crystal  symmetry  case  theory  remark  result
Mg_Li defect at the (11-20) 180° domain wall in R3c LiNbO3  -  the Y wall, charge +1, defect at (0.25, 0.25, 0.25) of the non-polar parent's rhombohedral cell, one defect per 82 Å² of wall  HSE06 on r2SCAN+rVV10 geometries  not checked against measurements; uncorrected for its images' field, which can attract the wall  E_bind (defect–wall, positive when attractive) 0.004 eV; magnitude of ΔE between the domains on either side of the wall 0.001 eV
amorphous HfO2 with 6.7 OH per nm²  -  reaction O-H* + HfCp2Cl2 → O-Hf(C5H5)Cl2* + CpH (HfCp2Cl2 = dichlorobis(cyclopentadienyl)hafnium) at a full inhibitor layer of bis(dimethylamino)dimethylsilane (bound by SiMe2(NMe2)2 + H* → SiC4H12N* + C2H7N; 1.7 per nm²), less one molecule per cell,, 1.19 nm² cell  ωB97M-V//r2SCAN+rVV10  not checked against measurements; one patch of a glass that a learned potential made  reaction energy to the adsorbed products, relative to the separated reactants -1.42 eV; ΔE_rxn (separated reactants → separated products) -0.66 eV
gaseous SnEt⁻  -  triplet, anion of: ethyltin  ωB97X-D3(BJ)  -  ZPE 1.723 eV; smallest harmonic wavenumber 192 cm-1; highest harmonic vibrational frequency 3092 cm-1
Al(CH3CH(CH2)CH3)2Cl adsorbed on Al-terminated Al3Ti(110)  -  -  rev-vdW-DF2  some starts fell apart, so it may be short-lived  shortest aluminum-aluminum bond from adsorbate to surface 2.67 Å; smallest bond length between Al of the adsorbate and Ti of the surface 2.85 Å; smallest bond length between C of the adsorbate and Al of the surface 2.26 Å; smallest bond length between Cl of the adsorbate and Al of the surface 2.36 Å; longest Al-C bond length in the adsorbate 2.23 Å; maximum C–C bond distance in the adsorbate 1.54 Å
Sn_Ta defect 3.3 Å beneath the Si-terminated (10-12) surface of TaSi2  -  -  RPBE on rescaled rev-vdW-DF2 geometries  the same calculation in rev-vdW-DF2 missed its lab check on pure metals; metastable, as a structure with a displaced host atom lies lower; reference state: metastable, as a structure with a displaced host atom lies lower  energy change on moving the impurity to this site from an equivalent site 4.2 Å below the surface -0.55 eV
third transition state in the aqueous cleavage of the In-O bond of In(OH)F(H2O)-OIn(OH)2(H2O) (a cluster model of In2O3) by H2O2 (keeping its O-O bond)  -  3 further explicit waters, etchant at 1 mol/L, a path on which the metal first binds the new group; at this point: In-O breaks and H transfer  ωB97M-V/SMD//B3LYP-D4  -  In-O Wiberg bond order (bond to the leaving group) 0.08; IAO partial charge of the central In 1.61 e; IAO charge on the leaving O -0.92 e
the gas-phase dissociation Ru(dmbd)⁻ → Ru⁻ + dmbd  -  dmbd: 2,3-dimethylbutadiene  ωB97M-V//ωB97X-D3(BJ)  not checked against measurements; an atom's spin-orbit lowering may be too small  0 K dissociation energy 1.66 eV
fcc Cu Σ9 (221)[1-10] symmetrical tilt grain boundary with Zn impurity  -  one solute atom per 0.77 nm²  RPBE  only its sign in r2SCAN was checked against measurements  Rice-Wang strengthening energy per solute atom (positive = strengthening, negative = embrittling), solute left at its as-cleaved site -0.16 eV
indium zinc oxide (amorphous, 2 In per 1 Zn)  -  In atom (bonded to 5 O; 4.00 Å from the defect) at an O vacancy holding one H (charge +1; as H on metal; the missing O was bonded to 3 In and 1 Zn; nearest metals Zn at 2.2 Å, In at 2.2 Å, In at 2.3 Å, In at 2.3 Å and Zn at 3.4 Å)  r2SCAN  not checked against measurements; a learned potential made the glass; without the cell's charged background, about 0.2 eV higher per unit of positive charge; with the core hole its sign may differ  ΔEB(In 1s, initial state) with respect to the pristine-film In average 0.33 eV; In 1s binding energy shift in the initial-state approximation, relative to the same atom without the defect 0.05 eV
fluorine-doped TiO2 anatase (4 F in place of oxygen and 1 vacant titanium site in 16 formula units)  -  lowest arrangement found, stress-free, space group C2, the ideal anatase cell's axes a ≤ b  PBEsol on r2SCAN+rVV10 geometries  not checked against measurements  average Born effective charge of Ti along the a axis 6.21 e; average Ti Born charge Z* parallel to b 6.21 e; mean titanium Born dynamical charge along c 5.56 e; average Born effective charge of O along the a axis -3.07 e; average O Born charge Z* parallel to b -3.07 e; mean oxygen Born dynamical charge along c -2.79 e
gas-phase reaction HfI4 + HOSiH2OSiH2OH → Hf(OSiH2OSiH2OH)I3 + HI  -  second reactant: a molecular model of a pair of neighbouring silanols; surface modeled: silica  ωB97M-V//ωB97X-D3(BJ)  not checked against measurements; a proton relay through the neighboring OH wasn't searched, and can be far lower; another of the model's groups binds in the highest saddle, which may lie too low  enthalpy barrier at 298 K with respect to the free reactants on the singlet potential energy surface -63.3 kJ mol⁻¹
Al5Mo  R-3c  0.2 at.% excess Al  PBEsol + dilute-defect thermodynamics  the same calculation in r2SCAN missed its lab check on diffusion in compounds; a lower path may exist  effective diffusion activation energy, interstitial Al, c direction, 300 °C, including formation and migration contributions 4.73 eV; effective diffusion activation energy, interstitial Mo, c direction, 300 °C, including formation and migration contributions 7.88 eV
reaction Al(CH3CH(CH2)CH3)(N(CH3)2)* → Al(CH3CH(CH2)CH3)* + N(CH3)2* on Al-terminated γ-TiAl(110)  -  -  harmonic transition-state theory on RPBE//rev-vdW-DF2  -  log10(k1/s⁻¹), forward step, T = 200 °C 6.8; log10(k1/s⁻¹), forward step, T = 300 °C 8.0; log10(k1/s⁻¹), forward step, T = 400 °C 8.8; lg(k_rev/s⁻¹) at 300 °C, site-normalised, unit coverages 9.3
clean SrO-terminated (001) surface of tetragonal SrTiO3  -  etch step CH3F(g) → CH3 (on 1 O) + F (on 2 Sr) (CH3F breaking its C-F bond), 1.21 nm² cell  transition-state theory on HSE06-D3(BJ)//r2SCAN+rVV10  not checked against measurements  base-10 logarithm of the forward rate per unoccupied site in s⁻¹, from the gas at 1 Torr, 25 °C -27.1; base-10 logarithm of the forward rate per unoccupied site in s⁻¹, from the gas at 1 Torr, 250 °C -14.5; base-10 logarithm of the forward rate per unoccupied site in s⁻¹, from the gas at 1 Torr, 600 °C -7.5; log10 of the rate coefficient in s⁻¹ for crossing the activation barrier from the adsorbed state, 25 °C -23.9; log10 of the rate coefficient in s⁻¹ for crossing the activation barrier from the adsorbed state, 250 °C -8.4; log10 of the rate coefficient in s⁻¹ for crossing the activation barrier from the adsorbed state, 600 °C -0.1
anatase TiO2 with 4 Ge for Ti in 8 formula units  -  one quasi-random cell, stress-free, space group P2221, the ideal anatase cell's axes a ≤ b  LDA  the same calculation in PBEsol on the r2SCAN+rVV10 structure missed its lab check  ε∞ along a 5.28; electronic dielectric constant ε∞ along b 5.28; high-frequency relative permittivity parallel to the c axis 5.19
O-site N dopant in a-InGaZnO4 (270 K/ps quench)  -  at an O site originally bonded to Ga at 1.88 Å, In at 2.08 Å, Zn at 2.28 Å, In at 2.36 Å  r2SCAN  a learned potential made the glass; not checked against measurements, and a related check on crystals missed; the RPA puts such levels lower in energy; one site in one model; includes a lasting rearrangement of the glass  (+1/-1) level's depth below the conduction band minimum 0.98 eV
clean Mo(110) surface  -  reaction C5HF6O2* + H2 → Hhfac + H* at a full inhibitor layer of hexafluoroacetylacetone (enol) (bound by Hhfac → C5HO2F6* + ½ H2; 2.6 per nm²), 1.54 nm² cell, gas at 10 Pa  transition-state theory on r2SCAN+rVV10  this method missed its lab check on layers' densities and losses; the loss may only thin the layer  log10 of the net rate per site in s⁻¹ at 150 °C, ignoring competing reactions -33.4; log10 of the net rate per site in s⁻¹ at 250 °C, ignoring competing reactions -23.0; log10 of the net rate per site in s⁻¹ at 350 °C, ignoring competing reactions -16.1; log10 of the net rate per site in s⁻¹ at 450 °C, ignoring competing reactions -12.2
lone gold adatom on suspended monolayer 1H-WS2 with one W and three of its coordinating S atoms missing, cut from the upper surface  -  -  RPBE on r2SCAN+rVV10 geometries  the same calculation in r2SCAN+rVV10 missed its lab check  adsorption energy at the most stable site, relative to the isolated atom (positive = bound) 2.14 eV; ETS (through-sheet penetration, free atom = 0) -1.55 eV; ΔE at the most stable site, relative to an adatom on the defect-free sheet -1.89 eV; ΔETS for passing through the sheet (ref. adatom on pristine sheet) -1.29 eV
As2 Zr1  Pnma, #62  r2SCAN structure, axes b < a < c  HSE06  -  mean Fermi velocity vF 5.44 ×10⁵ m/s
NO adsorption on Si(100)-2×1 with a single F on each atom of every dimer  -  coverage 0.85 per nm², reacted: its N on 2 Si, its O on 1 Si, inserted into a surface bond, and in the surface 2 Si-Si bonds opened  r2SCAN+rVV10  not checked against measurements; other products may be lower  adsorption energy of the reacted state relative to the gas-phase molecule (negative if exothermic) -2.06 eV
gas-phase proton-transfer reaction Zn(C2H5)2 + N2H4 → Zn(NH2NH)(C2H5) + C2H6  -  -  CCSD(T)//ωB97X-D3(BJ)  -  enthalpy change of the reaction at 298 K -44.8 kJ mol⁻¹
the gas-phase dissociation TaEtCl4⁻ → TaEtCl3 + Cl⁻  -  -  ωB97M-V//ωB97X-D3(BJ)  not checked against measurements  0 K dissociation energy 2.47 eV
P substituting for Al at the coincidence interface of Al3Sc(111) with two sheets of graphene  -  one solute atom per 0.87 nm², matched at 3:16 surface cells, rotated by 30°, graphene strained by 1.8% and 1.8%  r2SCAN+rVV10  not checked against measurements; an idealized interface, with no sites tried inside the graphene  free surface segregation energy, bulk Al3Sc substitutional site → Al3Sc fracture surface (negative when surface-bound) -1.19 eV
the gas-phase dissociative electron attachment e⁻ + Ta(NtBu)H → Ta(NtBu) + H⁻  -  -  PBE0-D3(BJ)//ωB97X-D3(BJ)  not checked against measurements; a ground state's spin is unsure; lacks the spin-orbit correction  thermodynamic threshold (T = 0 K) 2.16 eV